{"formula": "ThGe", "sg": "Fm-3m", "xc": "the RPA on the bulk modulus (on r2SCAN's orbitals)", "B_RPA [GPa]": 97}
{"formula": "rhombohedral Nb3ZrC4", "sg": "R-3m, no. 166", "xc": "the RPA on the bulk modulus (on r2SCAN's orbitals)", "B_RPA [GPa]": 294}